Computed values

Formula & Symmetry & System & Method & Result \\
\hline
C$_{13}$H$_{11}$Br$_2$N$_2$Sb & No. 8 & +1% (001) biaxial strain & DFT-HSE06 & calculated E$_g$ 3.0 eV \\
HgCu7 & Fm-3m & - & GFN1-xTB (tight binding) & K$_0$ 59 GPa \\